Simulation summary

Ba4Sb2O9 (C2/c) | r2SCAN meta-GGA | E_form -2.44 eV atom⁻¹